According to HSE06, rutile vanadium(IV) oxide [P42/mnm] (AFM ↑↓↑↓) has a magnetic moment per atom of 0.00 μB per atom.
According to PBEsol, FeCoNi2 [I4/mmm] (+1.2% biaxial strain in the (001) plane) has a magnetic moment per atom of 1.43 μB per atom.
At the LDA level, Ni2BiSbO8 [Imm2] shows a magnetic moment per atom of 0.15 μB per atom.
At the HSE06 level, InSnCrCl6 [P3] (+3% [1-100]/[11-20] shear strain) shows a magnetic moment per atom of 0.33 μB per atom.
According to WC, Fe3Zn [I4/mmm] has a magnetic moment per atom of 1.72 μB per atom.
At the PBEsol level, K4CuP2 [R-3m] shows a magnetic moment per atom of 0.14 μB per atom.
According to HSE12s, Cs2FeF6 [P-3m1] (antiferromagnetic order between adjacent (10-11) planes) has a magnetic moment per atom of 0.00 μB per atom.
According to mBEEF, CsErS2 [R-3m] has a magnetic moment per atom of 0.75 μB per atom.
At the r2SCAN level, C12H36Cl12O6S6Tc3 [P-1] (under an applied pressure of 3 GPa) shows a magnetic moment per atom of 0.12 μB per atom.
According to r2SCAN, Pt2Fe5Pd3 [P2/m] (cell parameters taken from Mn2Fe5Pd3) has a magnetic moment per atom of 1.74 μB per atom.
At the PBEsol level, ZrNi2Cd3 [P6/mmm] (on the lattice of ZrNi2Zn3) shows a magnetic moment per atom of 0.00 μB per atom.
According to r²SCAN+rVV10, Re2Pt2Se5Te3 [P3m1] has a magnetic moment per atom of 0.33 μB per atom.
At the PBEsol+SOC level, Ce2MnIr4As3 [P-4m2] (remark: not the ground state) shows a magnetic moment per atom of 0.24 μB per atom.
According to r²SCAN+rVV10, Co2Cu5Ni5 [C2/m] (on the lattice of Co2Pt5Ni5) has a magnetic moment per atom of 0.60 μB per atom.
At the PBEsol level, Nb2CoMo6 [C2/m] shows a magnetic moment per atom of 0.19 μB per atom.
According to TM, RhCo6 [C2/m] has a magnetic moment per atom of 1.62 μB per atom.